Q: What does Tersoff (force field) give for SiGe (space group R-3m) (-1.5% biaxial strain in the (11-20) plane)?
A: The lowest ω_opt(Γ) (< 0 if imaginary) is 122.3 1/cm.

Q: What does PBE give for HfZr2TiO8 (space group I-4)?
A: The a is 5.059 angstrom, the lattice constant c is 10.54 angstrom, the calculated density is 6.611 g/cm3 and the average nearest-neighbor distance is 1.984 angstrom.